Computed values

## copper tungsten sulfide, 2D sheet, ε_yy = +4%, other strain components zero, y in-plane and ⊥ shortest lattice vector
PW91+U results
remark: doubtful
electron band mass: 1.23 m_e

## ordered Hg0.5Zn0.5S (P63mc, hexagonal), +6.75% [1-100]/[0001] shear strain
DFT (PBEsol) results
electron band mass: 0.06 m_e